DFT results

## Au2Cu2Sn (P4/mbm, No. 127)
PET-OMat-S (machine-learned potential) results
lowest optical phonon at the zone centre (negative if imaginary): 15.75 cm⁻¹